Computed values

When H in an interstitial position (H<sub>i</sub>) in PbSb2O6-type SrSb<sub>2</sub>O<sub>6</sub> [P-31m, no. 162] is calculated with the study of a defect in DD-RSH-CAM (with r2SCAN+rVV10's lattice and size correction), the DD-RSH-CAM formation energy of H_i⁺ at the VBM referenced to H<sub>2</sub> gas is -4.05 eV. When ordered Ga<sub>0.75</sub>Al<sub>0.25</sub>N [P2<sub>1</sub>/m, no. 11] (carriers: holes) is calculated with hybrid DFT (HSE06) (remark: or more), the HSE06 hole effective mass along the heaviest direction is 50 m0. We ran r2SCAN+rVV10 on La<sub>4</sub>Bi<sub>3</sub>Te [I4/mmm, no. 139] and found that its atomic volume is 35.7 Å3/atom. When TiSb<sub>2</sub>(110) surface [I4/mcm, no. 140] is calculated with r2SCAN+rVV10, the vacuum work function is 5.01 eV. When NaRhSn [Pnma, no. 62] is calculated with DFT (r2SCAN), the incompressibility is 74 GPa. When Ca<sub>3</sub>Al<sub>2</sub>Ge<sub>2</sub> [Immm, no. 71] is calculated with DFT (r2SCAN), the atomic volume is 24.8 Å3/atom. When Be<sub>2</sub>SiO<sub>4</sub> [I-42d, no. 122] is calculated with DFT (r2SCAN), the ΔH<sub>f</sub> is -2.93 eV per atom. In the lab, Be2SiO4 (R-3) shows a formation enthalpy of -2144.3 kJ/mol (298 K). We ran r2SCAN+rVV10 on Mg<sub>2</sub>Sn<sub>3</sub>Se<sub>5</sub>S<sub>3</sub>(110) surface [P2<sub>1</sub>3, no. 198] and found that its surface energy is 0.53 J/m2. We ran DFT (r2SCAN) on Ir<sub>6</sub>BeZnGa<sub>4</sub> [P4mm, no. 99] and found that its incompressibility is 251 GPa. When Sc(SH)S [R3m, no. 160] is calculated with DFT (r2SCAN), the volumetric mass density is 2.31 g/cm^3, the formation energy with respect to competing phases is 58 meV/atom and the cohesive energy (E<sub>coh</sub>) is 4.44 eV per atom. When Fe<sub>2</sub>O<sub>3</sub>(011) surface [Pnnm, no. 58] is calculated with DFT (r2SCAN), the surface energy is 0.90 J/m2. In the lab, Fe2O3 (R-3c) shows a mean surface energy of 1.35 J/m² (300 K). When Zr<sub>8</sub>N<sub>9</sub> [P-3m1, no. 164] is calculated with DFT (r2SCAN), the ΔH<sub>f</sub> is -1.83 eV per atom. We ran DFT (r2SCAN) on Hf<sub>3</sub>Ge [I-4, no. 82] and found that its average energy of a set of vacancies is 2.75 eV. When CuZn<sub>2</sub>AlS<sub>4</sub>(001) surface [I-42m, no. 121] is calculated with DFT (r2SCAN), the surface energy is 0.77 J/m2. When the (11-20) surface of Na2O2 [P-62m] is calculated with DFT-PBEsol, the surface energy is 0.55 J/m2. We ran r2SCAN+rVV10, against HSE06's band edges on H in an interstitial position (H<sub>i</sub>) in omeiite (OsAs<sub>2</sub>) [Pnnm, no. 58] and found that its formation energy of H_i⁺ at the VBM is 0.71 eV.